Simulation summary

[PET-OMat-S (machine-learned potential)] Al2In5Sb7 in #119: bulk modulus = 41 GPa
[r²SCAN] ZrSc2Ti3Sn3 in Amm2: bulk modulus = 98 GPa
[PBEsol] MgGaScO4 in #160: bulk modulus = 167 GPa
[PBEsol] Tl2SCl4Br2 in #139: bulk modulus = 20 GPa
[PET-OMat-S (machine-learned potential)] CdZn3SSe3 in Cm: bulk modulus = 55 GPa
[PET-MAD-S 1.6 (machine-learned potential)] CdAg8 in #139: bulk modulus = 83 GPa
[MACE-MPA-0 (machine-learned potential)] Mn4ZnSe2Te3 in #119: bulk modulus = 42 GPa
[r²SCAN] Ag3NiPt2 in #12: bulk modulus = 170 GPa
[r²SCAN] Ni2PtCoW2 in #99: bulk modulus = 255 GPa
[MACE-MPA-0 (machine-learned potential)] Nb5Se3S in #8: bulk modulus = 125 GPa
[MACE-MPA-0 (machine-learned potential)] Pd4Cd3Al in I4/mmm: bulk modulus = 110 GPa
[MACE-MPA-0 (machine-learned potential)] Nb2Ta5 in I4/mmm: bulk modulus = 188 GPa
[r²SCAN+D3(BJ)] AlTe2 in #2: bulk modulus = 18 GPa
[r²SCAN] AuIrMo in #11: bulk modulus = 270 GPa
[HSE06] IrW2Ta2 in #139: bulk modulus = 290 GPa
[SevenNet-0+D3(BJ) (machine-learned potential)] HgIn2S4 in I-4: bulk modulus = 32 GPa